First-principles data

A Zn atom (bonded to 4 O at 1.88 to 2.16 Å) in amorphous phase of InGaZnO4 (3 K/ps quench) (undefected host, quenched structure no. 7) was studied in LAK on r²SCAN geometries (remark: such values missed their lab check; a learned potential made the glass; the sign means little, as η is near 1), where its ⁶⁷Zn quadrupolar coupling constant C_Q equals 29.6 MHz.
Within r²SCAN+rVV10, the band of the Si-F stretch of F bonded to Si (mixed with the motion of the slab's own bonds; 4 modes per cell) on amorphous SiO2 with a surface F coverage of 4.1 nm⁻² (cell covering 1.5 square nanometres) (remark: one small patch, and a learned potential made the glass) is found to have a d_avg of the bonds involved in the stretching mode of 1.571 Å and a bond-parallel Cartesian force constant k_∥ between the two bonded atoms of 33.4 eV/Å².